DFT results

According to finite-field PBEsol, those unreacted O-H bonds that were held in place (4 per cell) around the step O-H* + SiMe3(NC4H8) → O-SiMe2(NC4H8)* + CH4 on Q³ α-cristobalite SiO2(101) surface (4.9 SiOH nm⁻²) (1.6 nm² supercell) (remark: not checked against measurements; the product may have lower forms; each bond is taken as a local mode) has a total IR int. of their str. modes (after step, out-of-plane E-field) of 19 km/mol.

According to finite-field PBEsol, those unreacted N-H bonds that were held in place (18 per cell) around the step N-H* + Hf(OMe)4 → N-Hf(OMe)3* + MeOH on β-Si3N4(0001) functionalized with NH2 at 6.0/nm² and NH at 6.0/nm² (1.5 nm² supercell) (remark: not checked against measurements; each bond is taken as a local mode) has a total IR int. of their str. modes (before step, out-of-plane E-field) of 175 km/mol.